According to r2SCAN, hexagonal Sc₃Ru₂IrAl₃(10-10) (space group P-62m) (5.9 Å thin film) has a WF of 3.7 eV. According to HSE06, K5PtAuO2 (space group P4/mmm) has a calculated maximum bandgap in the neighbourhood of the Fermi energy of 0.748 eV and a calculated E_LUMO − E_HOMO of 0.748 eV.